{"compound": "amorphous multicomponent oxide with In, Ga and Zn cations in a mole ratio of 2:1:3", "system": "O atom (bonded to 1 In and 3 Zn; 3.48 Å from the defect) at an O vacancy with one H 2.6 Å away (charge -1; as H on metal; the missing O was bonded to 3 In and 1 Zn; the metals nearest to the vacant site are In at 1.8 Å, Zn at 2.3 Å, In at 2.3 Å, In at 2.6 Å and Zn at 2.8 Å)", "method": "HSE06 on r²SCAN geometries", "remark": "such values missed their lab check; a learned potential made the glass; it may ionize in a larger cell; metals trap two of the electrons, and in HSE06 such forms are almost never as stable as charge +1", "¹⁷O quadrupolar coupling constant C_Q [MHz]": -2.72}
{"compound": "amorphous Ga-Zn oxide (Ga:Zn = 2:1)", "system": "O atom (bonded to 1 Ga and 2 Zn; 2.91 Å from the defect) at an O vacancy (charge 0; the missing O was bonded to 2 Ga and 1 Zn; nearest metals Ga at 1.6 Å, Zn at 1.8 Å, Ga at 2.3 Å, Ga at 2.5 Å and Zn at 3.4 Å)", "method": "HSE06 on r²SCAN geometries", "remark": "such values missed their lab check; a learned potential made the glass; the sign means little, as η is near 1", "¹⁷O quadrupolar coupling constant C_Q [MHz]": 4.55}
{"compound": "amorphous In-Ga oxide (In:Ga = 1:5)", "system": "O atom (bonded to 1 In and 2 Ga; 3.04 Å from the defect) at an O vacancy (charge +2; the missing O was bonded to 3 Ga; nearest metals Ga at 1.8 Å, Ga at 2.0 Å, Ga at 2.3 Å, Ga at 2.5 Å and Ga at 3.2 Å)", "method": "HSE06 on r²SCAN geometries", "remark": "such values missed their lab check; a learned potential made the glass; includes a lasting rearrangement of the glass", "¹⁷O quadrupolar coupling constant C_Q [MHz]": 3.83}
{"compound": "amorphous InGaZnO₄ cooled from the melt at 3 K/ps", "system": "O atom (bonded to 3 Ga; 2.77 Å from the defect) at an O vacancy holding one H (charge -1; as H on metal; the missing O was bonded to 2 Ga and 2 Zn; nearest metals Ga at 1.6 Å, Zn at 1.7 Å, Zn at 2.0 Å, Ga at 2.5 Å and Zn at 3.4 Å)", "method": "LAK on r²SCAN geometries", "remark": "such values missed their lab check; a learned potential made the glass; it may ionize in a larger cell; metals trap two of the electrons, and in HSE06 such forms are almost never as stable as charge +1", "¹⁷O quadrupolar coupling constant C_Q [MHz]": 5.79}
{"compound": "amorphous In-Zn-O with In:Zn = 1:2", "system": "O atom (bonded to 1 In and 3 Zn; 2.54 Å from the defect) at interstitial H (charge -1; as a hydroxyl; nearest metals Zn at 2.5 Å, Zn at 2.6 Å, Zn at 2.7 Å, Zn at 2.8 Å and Zn at 2.9 Å)", "method": "DFT-r2SCAN", "remark": "such values missed their lab check; a learned potential made the glass; it may ionize in a larger cell; metals trap two of the electrons, and in HSE06 such forms are almost never as stable as charge +1; includes a lasting rearrangement of the glass", "¹⁷O quadrupolar coupling constant C_Q [MHz]": -1.43, "electric field gradient asymmetry parameter": 0.55}
{"compound": "amorphous In-Zn-O with In:Zn = 1:1", "system": "O atom (bonded to 1 In and 3 Zn; 2.79 Å from the defect) at an O vacancy (charge +2; the missing O was bonded to 2 In and 2 Zn; nearest metals Zn at 2.1 Å, Zn at 2.2 Å, In at 2.3 Å, In at 2.8 Å and In at 3.3 Å)", "method": "LAK on r²SCAN geometries", "remark": "such values missed their lab check; a learned potential made the glass", "¹⁷O quadrupolar coupling constant C_Q [MHz]": 1.55}
{"compound": "amorphous Ga-Zn oxide (Ga:Zn = 5:1)", "system": "O atom (bonded to 4 Ga; 3.54 Å from the defect) at an O vacancy holding one H (charge -1; as H on metal; the missing O was bonded to 2 Ga and 1 Zn; nearest metals Ga at 1.4 Å, Ga at 1.8 Å, Zn at 2.8 Å, Ga at 3.2 Å and Ga at 3.3 Å)", "method": "HSE06 on r²SCAN geometries", "remark": "such values missed their lab check; a learned potential made the glass; metals trap two of the electrons", "¹⁷O quadrupolar coupling constant C_Q [MHz]": -2.18}
{"compound": "amorphous multicomponent oxide with In, Ga and Zn cations in a mole ratio of 3:2:1", "system": "O atom (bonded to 3 In and 1 Ga; 3.45 Å from the defect) at interstitial H (charge +1; as a hydroxyl; nearest metals Ga at 2.4 Å, In at 2.6 Å, Ga at 2.7 Å, Ga at 2.7 Å and In at 3.2 Å)", "method": "DFT-r2SCAN", "remark": "such values missed their lab check; a learned potential made the glass", "¹⁷O quadrupolar coupling constant C_Q [MHz]": 2.81, "electric field gradient asymmetry parameter": 0.69}
{"compound": "amorphous multicomponent oxide with In, Ga and Zn cations in a mole ratio of 2:3:1", "system": "O atom (bonded to 4 In; 3.00 Å from the defect) at an O vacancy (charge 0; the missing O was bonded to 1 In and 2 Ga; nearest metals Ga at 1.7 Å, Ga at 1.8 Å, In at 2.6 Å, In at 3.2 Å and Zn at 3.5 Å)", "method": "HSE06 on r²SCAN geometries", "remark": "such values missed their lab check; a learned potential made the glass", "¹⁷O quadrupolar coupling constant C_Q [MHz]": 1.38}
{"compound": "amorphous In-Ga-O with In:Ga = 1:1", "system": "O atom (bonded to 3 In and 1 Ga at 1.87 to 2.39 Å), defect-free, quenched sample 7", "method": "LAK on r²SCAN geometries", "remark": "such values missed their lab check; a learned potential made the glass", "¹⁷O quadrupolar coupling constant C_Q [MHz]": -3.27}
{"compound": "amorphous Ga-Zn-O with Ga:Zn = 1:2", "system": "O atom (bonded to 2 Ga and 1 Zn; 2.75 Å from the defect) at an O vacancy holding two H (charge 0; as two H on metals; the missing O was bonded to 4 Zn; nearest metals Zn at 1.6 Å, Zn at 1.8 Å, Zn at 2.3 Å, Zn at 2.6 Å and Zn at 3.4 Å)", "method": "LAK on r²SCAN geometries", "remark": "such values missed their lab check; a learned potential made the glass; the sign means little, as η is near 1", "¹⁷O quadrupolar coupling constant C_Q [MHz]": 4.77}
{"compound": "amorphous In-Zn-O with In:Zn = 1:5", "system": "O atom (bonded to 3 In and 1 Zn; 2.74 Å from the defect) at an O vacancy with one H 2.6 Å away (charge +1; as H on metal; the missing O was bonded to 1 In and 3 Zn; the metals nearest to the vacant site are Zn at 2.4 Å, Zn at 2.6 Å, Zn at 2.7 Å, In at 2.9 Å and Zn at 3.1 Å)", "method": "DFT-r2SCAN", "remark": "such values missed their lab check; a learned potential made the glass; includes a lasting rearrangement of the glass", "¹⁷O quadrupolar coupling constant C_Q [MHz]": -2.42, "electric field gradient asymmetry parameter": 0.60}
{"compound": "amorphous In-Ga-Zn oxide (In:Ga:Zn = 4:1:1)", "system": "O atom (bonded to 2 In, 1 Ga and 1 Zn; 2.45 Å from the defect) at an O vacancy (charge +2; the missing O was bonded to 4 In; nearest metals In at 2.0 Å, In at 2.6 Å, In at 2.6 Å, In at 2.7 Å and In at 3.6 Å)", "method": "DFT-r2SCAN", "remark": "such values missed their lab check; a learned potential made the glass; includes a lasting rearrangement of the glass", "¹⁷O quadrupolar coupling constant C_Q [MHz]": 4.53, "electric field gradient asymmetry parameter": 0.13}
{"compound": "amorphous multicomponent oxide with In, Ga and Zn cations in a mole ratio of 5:1:6", "system": "O atom (bonded to 2 In and 1 Zn at 1.94 to 2.24 Å), defect-free, quenched sample 7", "method": "r²SCAN with semicore states", "remark": "such values missed their lab check; a learned potential made the glass", "¹⁷O quadrupolar coupling constant C_Q [MHz]": 3.13}
{"compound": "amorphous Ga2O3", "system": "O atom (bonded to 3 Ga; 2.89 Å from the defect) at interstitial H (charge -1; as a hydroxyl; nearest metals Ga at 2.4 Å, Ga at 2.4 Å, Ga at 2.9 Å, Ga at 3.3 Å and Ga at 3.4 Å)", "method": "DFT-r2SCAN", "remark": "such values missed their lab check; a learned potential made the glass; metals trap two of the electrons; includes a lasting rearrangement of the glass", "¹⁷O quadrupolar coupling constant C_Q [MHz]": 4.43, "electric field gradient asymmetry parameter": 0.63}
{"compound": "amorphous multicomponent oxide with In, Ga and Zn cations in a mole ratio of 1:2:1", "system": "O atom (bonded to 3 Ga; to 3 Ga and 1 Zn without the defect; 3.93 Å from the defect) at an O vacancy with one H 2.4 Å away (charge -1; as H on metal; the missing O was bonded to 3 Ga; the metals nearest to the vacant site are Ga at 1.4 Å, Zn at 2.0 Å, Ga at 2.3 Å, Zn at 3.0 Å and Ga at 3.2 Å)", "method": "HSE06 on r²SCAN geometries", "remark": "such values missed their lab check; a learned potential made the glass; metals trap two of the electrons, and in HSE06 such forms are almost never as stable as charge +1", "¹⁷O quadrupolar coupling constant C_Q [MHz]": 4.08}
{"compound": "amorphous In-Ga-O with In:Ga = 2:1", "system": "O atom (bonded to 3 In at 2.11 to 2.15 Å), defect-free, quenched sample 7", "method": "LAK on r²SCAN geometries", "remark": "such values missed their lab check; a learned potential made the glass", "¹⁷O quadrupolar coupling constant C_Q [MHz]": 4.53}
{"compound": "amorphous multicomponent oxide with In, Ga and Zn cations in a mole ratio of 1:4:1", "system": "O atom (bonded to 2 In and 1 Ga at 1.86 to 2.10 Å), defect-free, quenched sample 8", "method": "LAK on r²SCAN geometries", "remark": "such values missed their lab check; a learned potential made the glass", "¹⁷O quadrupolar coupling constant C_Q [MHz]": 6.06}
{"compound": "amorphous Ga-Zn-O with Ga:Zn = 1:1", "system": "O atom (neighbours Ga at 1.86 Å (which has 4 O), Ga at 1.86 Å (5 O), Zn at 2.21 Å (4 O), Zn at 2.27 Å (5 O); 2.61 Å from the defect) at an O vacancy (charge +2; the missing O was bonded to 2 Ga and 1 Zn; nearest metals Zn at 1.5 Å, Ga at 2.1 Å, Ga at 2.9 Å, Zn at 3.1 Å and Ga at 3.3 Å)", "method": "DFT-r2SCAN", "remark": "such values missed their lab check; a learned potential made the glass; includes a lasting rearrangement of the glass; the sign means little, as η is near 1", "¹⁷O quadrupolar coupling constant C_Q [MHz]": -3.67, "electric field gradient asymmetry parameter": 1}
{"compound": "amorphous In-Ga-Zn oxide (In:Ga:Zn = 3:1:1)", "system": "O atom (neighbours Ga at 2.04 Å (which has 5 O), In at 2.14 Å (5 O), Zn at 2.18 Å (4 O), In at 2.29 Å (6 O); 2.96 Å from the defect) at an O vacancy (charge +2; the missing O was bonded to 4 In; nearest metals In at 2.2 Å, In at 2.6 Å, In at 2.7 Å, In at 3.1 Å and In at 3.6 Å)", "method": "DFT-r2SCAN", "remark": "such values missed their lab check; a learned potential made the glass", "¹⁷O quadrupolar coupling constant C_Q [MHz]": -2.85, "electric field gradient asymmetry parameter": 0.77}
{"compound": "amorphous In-Zn-O with In:Zn = 2:1", "system": "O atom (bonded to 3 In and 1 Zn at 2.07 to 2.20 Å), defect-free, quenched sample 8", "method": "LAK on r²SCAN geometries", "remark": "such values missed their lab check; a learned potential made the glass", "¹⁷O quadrupolar coupling constant C_Q [MHz]": 3.06}
{"compound": "amorphous multicomponent oxide with In, Ga and Zn cations in a mole ratio of 1:1:2", "system": "O atom (bonded to 1 Ga and 3 Zn; 2.75 Å from the defect) at an O vacancy (charge 0; the missing O was bonded to 2 Ga and 1 Zn; nearest metals Zn at 1.5 Å, Ga at 1.8 Å, Ga at 2.1 Å, Zn at 3.1 Å and Zn at 3.3 Å)", "method": "LAK on r²SCAN geometries", "remark": "such values missed their lab check; a learned potential made the glass; includes a lasting rearrangement of the glass; the sign means little, as η is near 1", "¹⁷O quadrupolar coupling constant C_Q [MHz]": -2.81}
{"compound": "amorphous multicomponent oxide with In, Ga and Zn cations in a mole ratio of 1:3:6", "system": "O atom (bonded to 1 Ga and 3 Zn; 3.50 Å from the defect) at interstitial H (charge +1; as a hydroxyl; nearest metals Zn at 2.5 Å, Ga at 2.7 Å, In at 2.8 Å, Zn at 3.0 Å and Zn at 3.1 Å)", "method": "LAK on r²SCAN geometries", "remark": "such values missed their lab check; a learned potential made the glass", "¹⁷O quadrupolar coupling constant C_Q [MHz]": -1.85}
{"compound": "amorphous In-Ga-O with In:Ga = 1:2", "system": "O atom (bonded to 1 In and 2 Ga; 3.66 Å from the defect) at interstitial H (charge +1; as a hydroxyl; nearest metals Ga at 2.3 Å, In at 2.6 Å, In at 2.6 Å, Ga at 2.7 Å and Ga at 2.7 Å)", "method": "LAK on r²SCAN geometries", "remark": "such values missed their lab check; a learned potential made the glass", "¹⁷O quadrupolar coupling constant C_Q [MHz]": 4.55}
{"compound": "amorphous In-Zn-O with In:Zn = 5:1", "system": "O atom (bonded to 3 In; to 4 In without the defect; 2.61 Å from the defect) at an O vacancy (charge +2; the missing O was bonded to 4 In; nearest metals In at 2.2 Å, In at 2.2 Å, In at 2.4 Å, In at 2.4 Å and In at 3.0 Å)", "method": "HSE06 on r²SCAN geometries", "remark": "such values missed their lab check; a learned potential made the glass", "¹⁷O quadrupolar coupling constant C_Q [MHz]": 2.96}
{"compound": "amorphous multicomponent oxide with In, Ga and Zn cations in a mole ratio of 5:1:3", "system": "O atom (bonded to 2 In, 1 Ga and 1 Zn; to 1 In, 1 Ga and 1 Zn without the defect; 2.57 Å from the defect) at interstitial H (charge -1; as H on metal; nearest metals In at 2.0 Å, In at 2.0 Å, Zn at 2.6 Å, Zn at 3.0 Å and Ga at 3.2 Å)", "method": "LAK on r²SCAN geometries", "remark": "such values missed their lab check; a learned potential made the glass; usually not the lowest form at this charge; the sign means little, as η is near 1", "¹⁷O quadrupolar coupling constant C_Q [MHz]": -2.85}
{"compound": "amorphous Ga-Zn-O with Ga:Zn = 1:5", "system": "O atom (bonded to 2 Ga and 1 Zn; 3.24 Å from the defect) at an O vacancy (charge +2; the missing O was bonded to 4 Zn; nearest metals Zn at 1.6 Å, Zn at 1.9 Å, Zn at 2.2 Å, Zn at 2.5 Å and Zn at 3.1 Å)", "method": "LAK on r²SCAN geometries", "remark": "such values missed their lab check; a learned potential made the glass; includes a lasting rearrangement of the glass; the sign means little, as η is near 1", "¹⁷O quadrupolar coupling constant C_Q [MHz]": 3.01}
{"compound": "amorphous multicomponent oxide with In, Ga and Zn cations in a mole ratio of 10:1:1", "system": "O atom (bonded to 3 In; 3.73 Å from the defect) at an O vacancy (charge +2; the missing O was bonded to 4 In; nearest metals In at 2.1 Å, In at 2.4 Å, In at 2.4 Å, In at 2.7 Å and In at 3.6 Å)", "method": "HSE06 on r²SCAN geometries", "remark": "such values missed their lab check; a learned potential made the glass", "¹⁷O quadrupolar coupling constant C_Q [MHz]": 6.02}
{"compound": "amorphous In-Ga oxide (In:Ga = 3:1)", "system": "O atom (neighbours Ga at 1.83 Å (which has 5 O), Ga at 1.99 Å (6 O), In at 2.14 Å (5 O), In at 2.36 Å (5 O); 2.85 Å from the defect) at an O vacancy (charge 0; the missing O was bonded to 4 In; nearest metals In at 1.7 Å, In at 2.3 Å, In at 2.6 Å, In at 2.7 Å and Ga at 2.9 Å)", "method": "HSE06 on r²SCAN geometries", "remark": "such values missed their lab check; a learned potential made the glass; it may ionize in a larger cell", "¹⁷O quadrupolar coupling constant C_Q [MHz]": 3.03, "electric field gradient asymmetry parameter": 0.25}
{"compound": "amorphous In-Zn-O with In:Zn = 1:3", "system": "O atom (bonded to 2 In and 1 Zn; 3.50 Å from the defect) at an O vacancy (charge +2; the missing O was bonded to 3 In and 1 Zn; nearest metals In at 2.0 Å, Zn at 2.3 Å, In at 2.4 Å, In at 2.7 Å and In at 3.5 Å)", "method": "LAK on r²SCAN geometries", "remark": "such values missed their lab check; a learned potential made the glass; includes a lasting rearrangement of the glass", "¹⁷O quadrupolar coupling constant C_Q [MHz]": 4.14}